Calculated properties

Formula & Symmetry & System & Method & Result \\
\hline
cubic palladium & No. 225 & indium impurity atom on the (111) facet, unreconstructed, with the B step (close-packed, with a triangular microfacet), on the vicinal (332) surface with terraces 12.7 Å wide, one In per 8.2 Å of step, with In as an adatom on the terrace, in an hcp hollow & PBEsol & perpendicular distance d⊥ above the bulk-terminated terrace 2.12 Å; nearest In–Pd separation 2.65 Å \\
Cu & Fm-3m & adsorbed atomic Cl on the (111) surface, unreconstructed, with the B step (close-packed, with a triangular microfacet), on the vicinal (332) surface with terraces 11.7 Å wide, one Cl per 7.6 Å of step, with Cl in the terrace's middle, in an hcp hollow, bonded to 3 Cu of the terrace & PBEsol & perpendicular distance d⊥ above the bulk-terminated terrace 1.80 Å; nearest Cl–Cu separation 2.34 Å \\
cubic platinum & No. 225 & adsorbed S* on the (111) facet, unreconstructed, with the A step (close-packed, with a square microfacet), on the vicinal (557) surface with terraces 13.6 Å wide, one S per 8.3 Å of step, with S in the terrace's middle, in an hcp hollow, bonded to 3 Pt of the terrace & PBEsol & perpendicular distance d⊥ above the bulk-terminated terrace 1.64 Å; nearest S–Pt separation 2.25 Å \\
hexagonal elemental ruthenium & No. 194 & copper impurity atom on the (0001) facet, unreconstructed, with the A step (close-packed, with a square microfacet), on the vicinal (01-19) surface with terraces 10.5 Å wide on average, between A and B steps in turn, one Cu per 8.1 Å of step, with Cu in place of a top-layer Ru atom in the terrace's middle & PBEsol & perpendicular distance d⊥ above the bulk-terminated terrace 0.02 Å; nearest Cu–Ru separation 2.64 Å \\
Mo & Im-3m & solute W on the (110) surface, unreconstructed, with the step along [1-11], on the vicinal (5 4 -1) surface with terraces 11.5 Å wide, one W per 8.1 Å of step, with W as an adatom on the terrace & PBEsol & perpendicular distance d⊥ above the bulk-terminated terrace 1.71 Å; nearest W–Mo separation 2.40 Å \\
cubic metallic silver & No. 225 & adsorbed Cl* on the (111) facet, unreconstructed, with the A step (close-packed, with a square microfacet), on the vicinal (557) surface with terraces 14.1 Å wide, one Cl per 8.6 Å of step, with Cl in the terrace's middle, bonded to 1 Ag of the terrace & PBEsol & perpendicular distance d⊥ above the bulk-terminated terrace 2.32 Å; nearest Cl–Ag separation 2.37 Å \\